Computed values

At the r2SCAN level, InSn₂Sb₃ (Cmcm, orthorhombic) shows a density ρ of 6.918 g/cc, a mean nearest-neighbour distance of 3.045 Å, a lattice parameter along the a axis of 6.123 Å, a length of lattice vector b of 18.48 Å, a unit-cell parameter c of 6.089 Å and an average distance from the In site to its 4 nearest neighbors of 3.053 Å.
According to PBEsol, CoPtAl₂ (R3, rhombohedral) has a density ρ of 9.709 g/cc, a mean nearest-neighbour distance of 2.427 Å, a lattice parameter along the a axis of 6.688 Å and a unit-cell parameter c of 16.32 Å.